Simulation summary

formula  case  functional  remark  Bader charge of Cl (ground state) [e]  Bader charge of Cl (with the core hole, counting its charge) [e]  adsorbate's gain of Bader electrons with the core hole (which overstates the charge transfer)
α-cristobalite SiO2(101) surface with 4.9 single silanol groups per nm²  Cl atom (bonded to 2 Al) of intact adsorbed [AlMe2Cl]2, coverage 0.61 × 10¹⁴ cm⁻²  r²SCAN on r²SCAN+rVV10 geometries  partly dissociated, with a bond stretched by over 18%  -0.85  -0.06  0.07